* interstitial O near the interface of SiO2 on 4H-SiC(11-20), 0.8 Å into the amorphous SiO2 from interface 1, bonded to 2 Si at charge +1, bonded to 2 Si at charge -2: TASK (remark: one site in one model; one charge is only metastable; the defect moves or rebonds away from this site; a charge may be bound only by the small cell; the same calculation in HSE06 missed its lab check) trap energy ET − EV for the +1/0 transition, with EV of 4H-SiC -0.09 eV